Calculated properties

ZnSiO3 (zinc metasilicate) (Imm2) by MACE-MPA-0 (machine-learned potential) → GH 94.46 GPa, aggregate Young's modulus Y (VRH) 243.7 GPa